rhombohedral InScO3 in No. 161, (0001) biaxial strain, ε = -4.5% | PET-OMAD-S (machine-learned potential) | energy relative to the unstrained cell 47.90 meV/atom | mean in-plane stress, positive in tension -14.64 GPa
Si7C in P-43m, +3% uniaxial strain along [001] | PET-OMAD-S (machine-learned potential) | energy relative to the unstrained cell 5.793 meV/atom | uniaxial stress, positive in tension 3.702 GPa
21R-silicon carbide, [0001] axis strained uniaxially by +1.5% | non-SCC DFTB (tight binding) | energy relative to the unstrained cell 3.284 meV/atom | uniaxial stress, positive in tension 6.297 GPa
HfTiS4 in P-3m1, +2.4% uniaxial strain along [0001], other dimensions held | r2SCAN+rVV10 | energy relative to the unstrained cell 0.994 meV/atom | uniaxial stress, positive in tension 0.797 GPa
orthorhombic Ni3Fe2Mn in No. 51, ε = +1.5% along [001], all other strain components zero | MEAM (force field) | energy relative to the unstrained cell 2.158 meV/atom | uniaxial stress, positive in tension 3.926 GPa
Hf5Zr3N8 in Cm, -3% uniaxial strain along [010], other dimensions held | PBEsol (remark: doubtful) | energy relative to the unstrained cell 17.24 meV/atom
InGaSe3, sheet, +2% uniaxial strain in its plane, at right angles to a shortest lattice vector | PET-MAD-S 1.6 (machine-learned potential) | energy relative to the unstrained cell 2.539 meV/atom | uniaxial stress, positive in tension 1.464 N/m
trigonal Ga5InN6 in No. 157, (10-10) biaxial strain, ε = -1% | PET-MAD-S 1.6+D3(BJ) (machine-learned potential) | energy relative to the unstrained cell 2.550 meV/atom | mean in-plane stress, positive in tension -3.524 GPa